DFT results

When F on S's site in free-standing monolayer GeS (puckered) is calculated with rev-vdW-DF2 (remark: such values missed their lab check), the (+/0) level relative to the valence band maximum is 0.94 eV, the (+/0) level's depth below the conduction band minimum is 0.71 eV and the (+1/0) transition level referenced to vacuum is -4.21 eV.

We ran DFT-r2SCAN on Si on Hf's site next to interstitial H in monoclinic HfO2 (P21/c) (net spin 0 μB at charge +1 and 1 μB at charge 0) (remark: one charge is never the lowest (negative U); one vibration describes it poorly; the host also self-traps holes; such barriers missed their lab check, and real ones can be far lower) and found that its classical activation energy for hole capture at charge 0, from the CC diagram is 0.33 eV.

We ran TASK on r2SCAN geometries on AlAs (F-43m) with 6.25% of the As atoms replaced by Ge (1.4×10²¹ cm⁻³) (neutral dopants on a regular lattice, r2SCAN cell of the dopant-free crystal, SOC off) (remark: not checked against measurements) and found that its cell volume times rms matrix element of the dopant potential between valence states separated by 0.78 Å⁻¹ and lying 0.18 eV from the band edge is 150 eV Å³.

We ran r2SCAN+rVV10//rev-vdW-DF2 on the surface reaction SiH2I2(a) → SiH2I(a) + I(a) on the Si termination of tetragonal MoSi2(112) in the presence of 5.6 preadsorbed I atoms per nm² (lateral cell area: 1.24 nm²) (remark: the same calculation in rev-vdW-DF2 missed its lab check on clean surfaces' barriers; the surface itself rearranges; the barrier may be far too high, as the path may not begin at the reactant's lowest pose; the layer rearranges into a higher form than its reference, and a lower one may exist; the search may have missed a lower arrangement of the layer) and found that its transition-state energy relative to the adsorbed reactant is 1.39 eV.

We ran LAK on r2SCAN geometries on an O atom (bonded to 3 In; to 4 In without the defect; 2.94 Å from the defect) at an O vacancy (charge +2; the missing O was bonded to 2 In and 1 Zn; nearest metals Zn at 2.3 Å, In at 2.5 Å, In at 2.9 Å, Zn at 3.2 Å and In at 3.2 Å) in amorphous In-Zn-O with In:Zn = 5:1 (remark: such values missed their lab check; a learned potential made the glass) and found that its ¹⁷O quadrupole coupling C_Q (eQV_zz/h) is 3.93 MHz.

We ran r2SCAN+rVV10//rev-vdW-DF2 on the reaction Co(iPr-amd)2(g) + Si2H6(g) → CoSi2(s) + 2 HiPr-amd(g) + 2 H2(g) (HiPr-amd: N,N'-diisopropylacetamidine, iPr-amd: N,N'-diisopropylacetamidinate) (remark: this method missed its lab check, putting depositions too far uphill) and found that its electronic contribution to the reaction energy is -3.12 eV, its ΔG_rxn (200 °C, each gas at 1 bar) is -4.23 eV, its ΔG_rxn (300 °C, each gas at 1 bar) is -4.47 eV and its ΔG_rxn (400 °C, each gas at 1 bar) is -4.72 eV.

When Fe on Ga's site next to Zn on Ga's site in beta-Ga2O3 (C2/m) (charge +1, spin 3/2, on the Ga site with 4 O at a mean 1.84 Å and the Ga site with 6 O at a mean 2.00 Å, about C1 symmetry, nucleus: O with 1 Fe at 1.81 Å and 2 Ga at 1.93 to 2.07 Å, 1.81 Å from the atom with the most spin) is calculated with r2SCAN on HSE06 geometries (remark: the ground state is unsure; in a test radical the isotropic part was over 25% off the all-electron value), the ¹⁷O Fermi contact term is -8.80 MHz and the ¹⁷O anisotropic HFCC A_aniso (A∥ = A_iso + 2A_aniso) is 6.28 MHz.

When CH* decomposition to C* and H* over oxygen-covered Ir(111) (9.7 O adatoms per nm²) (lateral cell area: 1.03 nm²) is calculated with harmonic transition-state theory on r2SCAN+rVV10//rev-vdW-DF2 (remark: the same calculation in rev-vdW-DF2 missed its lab check on clean surfaces' barriers; the layer rearranges into a higher form than its reference, and a lower one may exist; the barrier may be too high, as the path starts above the reactants' lowest state; the search may have missed a lower arrangement of the layer), the log10 of the forward rate constant in s⁻¹ at 200 °C is -2.3, the log10 of the forward rate constant in s⁻¹ at 300 °C is 0.4, the log10 of the forward rate constant in s⁻¹ at 400 °C is 2.4 and the log10 of the site-normalized backward rate constant in s⁻¹ at unit coverages, 300 °C is 12.4.

We ran DD-r2SCAN on Sc on Ce's site in ceria (CeO2) (Fm-3m) (net spin 1 μB at charge 0 and 0 μB at charge -1) (remark: such values missed their lab check) and found that its vertical PL energy, conduction band electron captured by the defect at q = 0 is 1.30 eV and its E_opt (vertical), hole photoionization to the valence band from charge 0 is 2.30 eV.

When a single Cr adatom at a close-packed step on the Pt(100) surface is calculated with r2SCAN+rVV10 (remark: this method missed its lab check on metal adatoms; the program warned about an electronic state), the adsorption energy at the step foot, relative to the free atom (negative = bound) is -4.579 eV.

We ran ωB97M-V//ωB97X-D3(BJ) on the pre-reactive complex for the protonolysis reaction Ga(C2H5)2(NH2) + NH3 → Ga(C2H5)(NH2)2 + C2H6 in the gas phase (spin multiplicity 1) (remark: not checked against measurements) and found that its enthalpy minus the summed enthalpies of the isolated reactants, all at 298 K is -58.1 kJ/mol.

We ran PBE0-D3(BJ)//ωB97X-D3(BJ) on the gas-phase dissociative ionization e⁻ + Co(CO)2(NO)(thf) → Co(CO)2(thf)⁺ + NO + 2 e⁻ (thf: tetrahydrofuran) (remark: not checked against measurements) and found that its thermochemical threshold E_th(0 K) is 7.59 eV.

When free-standing wz-AlN(0001) (bulk space group P6_3mc, thickness of 7 cation layers) (2×2 cell, 3 OH⁻ on the positive face and 3 H⁺ on the negative face, 1 Sc substituting Al per 33 Å² cell, dopants in the outermost cation layer of the positive face) is calculated with r2SCAN+rVV10 (remark: not checked against measurements; includes a lasting rearrangement of the host), the solution energy (taking up rock-salt ScN and giving off wurtzite AlN) is -0.530 eV per Sc.

When Cu at the Zr position in monoclinic zirconium(IV) oxide (total magnetic moment 1 μB for q = 0 and 0 μB for q = -1) is calculated with DFT-r2SCAN (remark: the spin is unsure; this method missed its lab check), the (0/-) level relative to the valence band maximum is 0.40 eV and the (0/-) level's depth below the conduction band minimum is 3.76 eV.

We ran DFT-r2SCAN on the P–P complex (P_C–P_Si) in 4H-carborundum (hexagonal C site plus cubic (k) Si site, M(q = +2) = 0 μ_B, M(q = +1) = 1 μ_B) (remark: one charge is never the lowest (negative U); the pair isn't bound at some charges; from an extrapolated curve; such barriers missed their lab check, and real ones can be far lower) and found that its classical activation energy for electron capture at charge +2, from the CC diagram is 0.01 eV, its Marcus barrier for electron capture in charge state +2 is 0.00 eV and its Marcus-theory energy barrier to hole capture, initial charge +1 is 0.87 eV.

We ran r2SCAN ΔSCF on HSE06 geometries on an added O atom (bonded to 4 Hf at 2.13 to 2.39 Å; 1.7 Å into the amorphous HfO2 from the interface) at interstitial O (charge +2; 1.8 Å into the amorphous HfO2 from the interface) in a stack of a-HfO2/a-SiO2 stack (remark: atoms' shifts narrowly missed their lab check; one small model of the interface; includes a wider rearrangement of the stack; atoms move off their sites) and found that its O 1s binding energy shift relative to the average inside the defect-free amorphous HfO2 is 0.88 eV.

When a shorted capacitor of wurtzite AlN (0001) between Pt(111) electrodes (8 cation planes thick, fcc Pt strained to fit the film, abrupt single-domain model, with 2/3 N added for each outermost cation at its top interface, polarized toward the top interface) is calculated with r2SCAN+rVV10 (remark: not checked against measurements; an electrode reconstructed), the out-of-plane polarization ratio P_mid-film/P_bulk is 100 %.

We ran HSE06 ΔSCF on a Si atom (bonded to 3 Si at 2.37 to 2.38 Å; 3.8 Å from the defect's centre; 1.7 Å into the Si0.75Ge0.25 from the interface) at a Si vacancy (charge 0; 2.0 Å into the Si0.75Ge0.25 from the interface) in a stack of SiO2 on Si0.75Ge0.25(001) strained to Si (remark: atoms' shifts narrowly missed their lab check; one small model of the interface; the alloy is an ordered stand-in; atoms move off their sites; the frozen core made Si's shifts 12% too large in test molecules) and found that its Si 2p core-level shift (CLS) from the mean binding energy inside the Si0.75Ge0.25 in the absence of the defect is -0.71 eV.

We ran r2SCAN+rVV10//rev-vdW-DF2 on Ti(CH2)(CH3)* on TiSi2(131) (C54 phase, Si/Ti termination, cell with a < b < c) (remark: the same calculation in rev-vdW-DF2 missed its lab check) and found that its formation energy (reference species: Ti(s), CH4(g), H2(g)) is -0.09 eV.

We ran r2SCAN on r2SCAN+rVV10 geometries on a surface O atom (bonded to Mo of the adsorbate; 3.6 Å above the adsorbate-free surface's top heavy atom) beside reacted MoF6 (split into F5MoO (with O from the slab, on La) and F (on La)) on bare hexagonal La2O3(0001) surface (surface concentration Γ = 0.83 nm⁻²) (remark: other products may be lower) and found that its ground-state q_Bader(O) is -0.69 e.

When the aqueous oxidation of the Si-Sb bond of SiH2(OH)-SbH2 (a cluster model of antimony-doped silicon) by H2O2 with F⁻ (+3 explicit H2O, [preassociated etchant] = 1 M, stepwise oxidation) is calculated with LC-ωPBE-D3(BJ)/SMD//B3LYP-D4 (remark: this method missed its lab check; a structure keeps a stray imaginary mode), the relative Gibbs energy of the pre-reactive complex (25 °C, separated reactants as zero) is 6.8 kJ/mol.

When (Zn, Hf)-codoped w-GaN with Zn on 16.7% and Hf on 16.7% of cation sites ((0001)-oriented film at -2% epitaxial strain, biaxial, one Ga32Zn8Hf8N48 special quasirandom structure, uniform switching through the hexagonal layered (h-BN-type) phase) is calculated with r2SCAN+rVV10 (remark: this method missed its lab check; real films switch at far lower fields), the intrinsic coercive field for forward switching, from the steepest slope of the energy path is 38.4 MV/cm and the E_c (intrinsic, max. path slope, backward) is 37.8 MV/cm.

We ran HSE06 ΔSCF on an added F atom (bonded to 2 Al at 1.90 to 1.91 Å with an angle of 169°; 2.9 Å into the amorphous Al2O3 from the interface) at an O vacancy with added 2 F (charge 0; 1.8 Å into the amorphous Al2O3 from the interface) in a stack of a-Al2O3/a-SiO2 stack (remark: atoms' shifts narrowly missed their lab check; one small model of the interface; includes a wider rearrangement of the stack) and found that its F 1s core-level binding energy referenced to the a-Al2O3 VBM (calibrated against one experimental line) is 683.72 eV.

When the cleavage of the Sc–O bond by aqueous F⁻ in the Sc(OH)F(H2O)-OSc(OH)2(H2O) cluster model of Sc2O3 (explicit solvation by 3 further H2O, 1 mol dm⁻³ etchant, mechanism in which the metal first coordinates the new ligand) is calculated with B3LYP-D4/C-PCM (remark: this method missed its lab check; the metal has fewer neighbors than in many solids, so may react far more easily than its film; the metal may hold too few waters; ωB97M-V's barriers on metals are below measured ones; forms with a further bridge, which can be much lower, were left out), the free-energy increase ΔG at 25 °C between the two states identified by ωB97M-V as setting the barrier is 44.9 kJ/mol.